Calculated properties

[r²SCAN+rVV10] amorphous Si3N4 with 4.3 NH2 and 4.3 NH per nm², dicarbonyl(cyclopentadienyl)(ethyl)ruthenium adsorbed on a full inhibitor layer of acetylacetone (enol) (bound by Hacac + NH2* → C5H7O2* + NH3; 3.4 per nm²), 1.16 nm² cell (remark: one patch of a glass that a learned potential made; the slab has a lower form): nearest-neighbor distance from the molecule's H to inhibitor O = 2.37 angstrom, vertical position of the precursor's Ru atom relative to the topmost non-hydrogen atom of the unperturbed layer, positive above = 2.2 angstrom, net Bader charge of the adsorbed molecule = -0.01 e